Computed values

Q: What does HSE03 give for ordered Ba₀.₁₂₅Sr₀.₈₇₅Sn₂ (space group Pm)?
A: The excess enthalpy over a mechanical mixture of Pnma BaSn₂ and Pnma SrSn₂ is 8.339 meV per atom.